Formula; Space group; Functional; Theoretical energy band gap [eV]
Zr2Te3 (zirconium telluride); P2_1/m; HSE06; 0.00
SrBaB2O5; P2_1/c; HSE06; 6.04